crystal  space group  system  theory  remark  electron band mass [m_0]
SiSbTe2S  P1  -  r2SCAN+D3(BJ)  -  0.20
Au2ORb4  C2/m, #12  -  DFT-PBEsol  -  0.61
MgPb4S4Se  C2/m, #12  -  DFT (r2SCAN)  -  0.24
Ga2TeS  C2/m  -  GLLB-SC  doubtful  0.32
BrCl2CsHg  P2_1/m, #11  -  DFT (r2SCAN)  -  0.57
Sn4Se3SC4N4F4  Pm  -  rev-vdW-DF2  -  0.77
beta-copper(I) iodide  P-3m1, #164  free-standing 2D crystal, layer count 2  HSE06+D3  -  0.29
pyrochlore-type indium disilicate  -  -  TASK  -  0.34
ordered Cs0.5Rb1.5Te0.5S0.5Se2  Cm, #8  -  DFT-PBEsol  -  0.51
Na4CdHgSn2Se8  P-42m  -  DFT-PBEsol  -  0.18
CdKLiO2  C2/m, #12  -  BLYP  -  0.37
ordered AlP0.8Sb0.2  Imm2, #44  -  DFT (r2SCAN)  -  0.33
BiSb3Te6  P21/m  -  DFT (r2SCAN)  -  0.20
ClSbSr4Te2  I4/mmm, #139  -  mBEEF  doubtful  0.40
BrCdClFK  Pm, #6  -  PBEsol+D3  -  0.46
Mo3S2SeTe3  Cm, #8  -  DFT (LDA)  -  0.60
BaO6PbTi2  Pmm2, #25  -  DFT (r2SCAN)  -  0.87
As4Hf4IrRh3  P-43m, #215  -  DFT (r2SCAN)  -  0.14
ordered CdTe0.375Se0.5S0.125  P3m1, #156  -  DFT-PBEsol  -  0.05
ordered Mg0.25Zn0.75S0.5Te0.25Se0.25  Pm, #6  -  PBEsol+D3(BJ)  -  0.15
BrHIY  P-3m1, #164  free-standing 2D crystal, layer count 3  MS0  -  1.36
FrK2NbO4  I-42m  -  DFT (LDA)  -  0.52
As4Br4S3Se  Cm, #8  -  BEEF-vdW  doubtful  0.41
AsClSe  C2/m, #12  -  r2SCAN+D3(BJ)  -  0.57
InGa3Se4  P2/m  -  HSE06+D3  -  0.15
Cd3K3Na3PbS12Sn2  C2, #5  -  DFT-PBEsol  doubtful: it relaxed to a cell whose proportions differ from the given one's by over 8%  0.40
ordered Ga0.6Al0.4As0.4P0.6  F222, #22  -  DFT-PBEsol  -  0.31
As4Ge6PSb  Cm, #8  -  r2SCAN+D3(BJ)  -  0.17
O3PdTe  P2_1/m, #11  -  DFT (r2SCAN)  -  0.64
PtS6Sn2  C2/m, #12  free-standing 2D crystal, layer count 2  rev-vdW-DF2  -  0.44
Al2SSeTe  Cc, #9  -  mBEEF  -  0.63
CuNbO3  P-1, #2  -  HISS  -  1.50